{"formula": "ordered Hf0.5Ti0.5N", "sg": "I41/amd", "xc": "the RPA on the rivals' mixture (on r2SCAN's orbitals)", "RPA energy with respect to decomposition products [meV per atom]": 16}
{"formula": "CaHf2N3", "sg": "P-3m1", "xc": "the RPA on the rivals' mixture (on r2SCAN's orbitals)", "RPA energy with respect to decomposition products [meV per atom]": 12}